Compound & Theory & Remark & E(substitutional Sc) − E(most stable Sc state there) [eV] & Energy of the Sc_Ru–v_Ru pair above the most favourable Sc configuration there [eV] \\
\hline
Sc diffusion along the symmetric tilt grain boundary of hcp Ru with boundary plane (10$\bar{1}$2) and tilt axis [1$\bar{2}$10] & DFT-r2SCAN & this method missed its lab check & 0.00 & 1.17 \\